RPBE//rev-vdW-DF2 predicts that the reaction Al(EtCp)I2* → Al(EtCp)I* + I* on Al/Ir-terminated IrAl(110) (remark: the barrier may be too low, as DFT didn't follow the whole path; the barrier may be far too high, as the path may not begin at the reactant's lowest pose) has an E_a from the adsorbed reactant of 0.56 eV and a transition-state energy referenced to the vapour-phase reactant of -0.97 eV.